Calculated properties

cubic V<sub>6</sub>AuSi (Pm-3, cubic), neutral Vac<sub>Si</sub> center, cell size N<sub>atoms</sub> = 32 by PBEsol+DMFT => largest persistent d-electron local moment in the paramagnet 0.377 Bohr magnetons, highest instantaneous on-site magnetic moment of the d electrons 1.952 Bohr magnetons
tetragonal Fe<sub>5</sub>Ga<sub>2</sub>Si (I4/mmm, tetragonal) by PBEsol+DMFT => largest persistent d-electron local moment in the paramagnet 2.122 Bohr magnetons, highest instantaneous on-site magnetic moment of the d electrons 2.464 Bohr magnetons
orthorhombic Fe<sub>2</sub>Pd<sub>6</sub>Cu (001) (Fmmm, orthorhombic), film 11.6 angstroms in thickness by PBEsol+DMFT => largest persistent d-electron local moment in the paramagnet 3.037 Bohr magnetons, highest instantaneous on-site magnetic moment of the d electrons 3.125 Bohr magnetons
CrCoP (Pnma), (001) surface, 13.1 Å film by PBEsol+DMFT => largest persistent d-electron local moment in the paramagnet 3.488 Bohr magnetons, highest instantaneous on-site magnetic moment of the d electrons 3.732 Bohr magnetons
Nb2MoCo (Fm-3m), Zr substituting for Nb, 1 in 16 by PBEsol+DMFT => largest persistent d-electron local moment in the paramagnet 0.641 Bohr magnetons, highest instantaneous on-site magnetic moment of the d electrons 1.732 Bohr magnetons
monoclinic MgNiSi<sub>3</sub> (C2/m, monoclinic), Al<sub>Ni</sub> center, 1 of 10 replaced by PBEsol+DMFT => largest persistent d-electron local moment in the paramagnet 0.025 Bohr magnetons, highest instantaneous on-site magnetic moment of the d electrons 0.928 Bohr magnetons
hexagonal LaCo<sub>4</sub>Al (P-6m2, hexagonal), Ge<sub>Al</sub> center, 1 of 6 replaced by PBEsol+DMFT => largest persistent d-electron local moment in the paramagnet 0.902 Bohr magnetons, highest instantaneous on-site magnetic moment of the d electrons 1.645 Bohr magnetons
tetragonal Ti<sub>2</sub>TaBi (110) (P4/mmm, tetragonal), film 4.9 angstroms in thickness by PBEsol+DMFT => largest persistent d-electron local moment in the paramagnet 0.380 Bohr magnetons, highest instantaneous on-site magnetic moment of the d electrons 1.676 Bohr magnetons, quasiparticle mass renormalization 1.234
hexagonal tricobalt nitride (P6<sub>3</sub>22, hexagonal) by PBEsol+DMFT => largest persistent d-electron local moment in the paramagnet 0.562 Bohr magnetons, highest instantaneous on-site magnetic moment of the d electrons 1.574 Bohr magnetons
rhombohedral CoNi<sub>2</sub>Al<sub>4</sub> (R-3m, rhombohedral) by PBEsol+DMFT => largest persistent d-electron local moment in the paramagnet 0.082 Bohr magnetons, highest instantaneous on-site magnetic moment of the d electrons 1.328 Bohr magnetons
triclinic VRhMn<sub>2</sub>Se<sub>8</sub> (P-1, triclinic) by PBEsol+DMFT => largest persistent d-electron local moment in the paramagnet 3.045 Bohr magnetons, highest instantaneous on-site magnetic moment of the d electrons 3.303 Bohr magnetons
Mo2V2Se7Te (Cm), neutral Se vacancy (site 6 of 7), 24-atom cell by PBEsol+DMFT => largest persistent d-electron local moment in the paramagnet 0.452 Bohr magnetons, highest instantaneous on-site magnetic moment of the d electrons 1.950 Bohr magnetons
monoclinic PtPdS<sub>4</sub> (P2<sub>1</sub>/c, monoclinic) by PBEsol+DMFT => largest persistent d-electron local moment in the paramagnet 0.000 Bohr magnetons, highest instantaneous on-site magnetic moment of the d electrons 0.825 Bohr magnetons
NiCu6Ru2 (Immm) by PBEsol+DMFT => largest persistent d-electron local moment in the paramagnet 0.492 Bohr magnetons, highest instantaneous on-site magnetic moment of the d electrons 1.565 Bohr magnetons, quasiparticle mass renormalization 1.417
Fe<sub>2</sub>Pt, (001)-oriented slab, thickness: approx. 11 Å by PBEsol+DMFT => largest persistent d-electron local moment in the paramagnet 2.624 Bohr magnetons, highest instantaneous on-site magnetic moment of the d electrons 2.837 Bohr magnetons
Mn2FeGa (P4/mmm) by PBEsol+DMFT => largest persistent d-electron local moment in the paramagnet 2.064 Bohr magnetons, highest instantaneous on-site magnetic moment of the d electrons 2.730 Bohr magnetons
tetragonal Ti<sub>2</sub>FeIn (P4/mmm, tetragonal) by PBEsol+DMFT => largest persistent d-electron local moment in the paramagnet 0.252 Bohr magnetons, highest instantaneous on-site magnetic moment of the d electrons 1.720 Bohr magnetons, quasiparticle mass renormalization 1.255
tetragonal Cu<sub>2</sub>ZnGeTe<sub>4</sub> (I-4, tetragonal), Ni<sub>Cu</sub> center (site 2 of 2), 1 of 10 replaced by PBEsol+DMFT => largest persistent d-electron local moment in the paramagnet 0.736 Bohr magnetons, highest instantaneous on-site magnetic moment of the d electrons 1.033 Bohr magnetons
triclinic Fe<sub>2</sub>Bi<sub>5</sub>O<sub>12</sub> (P-1, triclinic), Se<sub>O</sub> center (site 3 of 4), 1 of 24 replaced by PBEsol+DMFT (remark: not the ground state) => largest persistent d-electron local moment in the paramagnet 3.841 Bohr magnetons, highest instantaneous on-site magnetic moment of the d electrons 3.960 Bohr magnetons
Ta4Co7IrAl4 (Amm2), middle pair by PBEsol+DMFT => largest persistent d-electron local moment in the paramagnet 0.684 Bohr magnetons, highest instantaneous on-site magnetic moment of the d electrons 1.503 Bohr magnetons
rhombohedral CrTi<sub>2</sub>ZrN<sub>4</sub> (R3m, rhombohedral) by PBEsol+DMFT => largest persistent d-electron local moment in the paramagnet 1.913 Bohr magnetons, highest instantaneous on-site magnetic moment of the d electrons 2.446 Bohr magnetons
rhombohedral Ag<sub>2</sub>CoSn<sub>3</sub>Se<sub>8</sub> (R-3m, rhombohedral) by PBEsol+DMFT => largest persistent d-electron local moment in the paramagnet 0.685 Bohr magnetons, highest instantaneous on-site magnetic moment of the d electrons 1.505 Bohr magnetons
tetragonal Sc<sub>4</sub>FeRh<sub>3</sub> (I4/mmm, tetragonal) by PBEsol+DMFT => largest persistent d-electron local moment in the paramagnet 0.322 Bohr magnetons, highest instantaneous on-site magnetic moment of the d electrons 1.693 Bohr magnetons, quasiparticle mass renormalization 1.213
tetragonal Zr<sub>2</sub>Ti<sub>4</sub>CrN<sub>7</sub> (I4/mmm, tetragonal) by PBEsol+DMFT (remark: not the ground state) => largest persistent d-electron local moment in the paramagnet 2.284 Bohr magnetons, highest instantaneous on-site magnetic moment of the d electrons 2.754 Bohr magnetons
Mg14MnBi (P-6m2), neutral Mn-on-Mg antisite (next to 12 Mg), 32-atom cell by PBEsol+DMFT => largest persistent d-electron local moment in the paramagnet 3.604 Bohr magnetons, highest instantaneous on-site magnetic moment of the d electrons 3.690 Bohr magnetons
Co<sub>2</sub>Pt, (001)-oriented slab, thickness: approx. 11 Å by PBEsol+DMFT => largest persistent d-electron local moment in the paramagnet 1.583 Bohr magnetons, highest instantaneous on-site magnetic moment of the d electrons 1.891 Bohr magnetons, quasiparticle mass renormalization 3.400
cubic Co<sub>2</sub>FeAl (Fm-3m, cubic) by PBEsol+DMFT => largest persistent d-electron local moment in the paramagnet 2.567 Bohr magnetons, highest instantaneous on-site magnetic moment of the d electrons 2.778 Bohr magnetons
monoclinic Sr<sub>2</sub>FeAs<sub>2</sub>O<sub>6</sub> (C2/m, monoclinic), neutral V<sub>Sr</sub> center, cell size N<sub>atoms</sub> = 33 by PBEsol+DMFT => largest persistent d-electron local moment in the paramagnet 4.755 Bohr magnetons, highest instantaneous on-site magnetic moment of the d electrons 4.779 Bohr magnetons
orthorhombic CuCoNiO<sub>4</sub> (Imma, orthorhombic) by PBEsol+DMFT => largest persistent d-electron local moment in the paramagnet 1.008 Bohr magnetons, highest instantaneous on-site magnetic moment of the d electrons 1.492 Bohr magnetons
hexagonal Ti<sub>5</sub>CuSb<sub>3</sub> (P6<sub>3</sub>/mcm, hexagonal) by PBEsol+DMFT => largest persistent d-electron local moment in the paramagnet 0.177 Bohr magnetons, highest instantaneous on-site magnetic moment of the d electrons 1.694 Bohr magnetons
tetragonal Ru<sub>2</sub>CoCuAl<sub>2</sub> (110) (P4/mmm, tetragonal), film 4.1 angstroms in thickness by PBEsol+DMFT => largest persistent d-electron local moment in the paramagnet 0.648 Bohr magnetons, highest instantaneous on-site magnetic moment of the d electrons 1.548 Bohr magnetons, quasiparticle mass renormalization 1.681
Fe13Ge3 (Pm-3m) by PBEsol+DMFT => largest persistent d-electron local moment in the paramagnet 2.419 Bohr magnetons, highest instantaneous on-site magnetic moment of the d electrons 2.648 Bohr magnetons